Cu (Fm-3m, No. 225), F(i), in equilibrium with F2 at 1 bar, compound phases excluded by PBEsol on rescaled r²SCAN geometries (remark: not checked against measurements) → log₁₀ c_eq (dissolved F atoms per host atom, T = 100 °C) -13.0, log₁₀ c_eq (dissolved F atoms per host atom, T = 400 °C) -8.9, log₁₀ c_eq (dissolved F atoms per host atom, T = 800 °C) -7.0